First-principles data

1. tungsten molybdenum oxide WMo2O6 (P4_2/mnm, no. 136): r2SCAN+U surface V_O formation energy 3.46 eV
2. calcium vanadium oxide Ca3V2O7 (Cmc2_1, no. 36): r2SCAN+U surface V_O formation energy 4.22 eV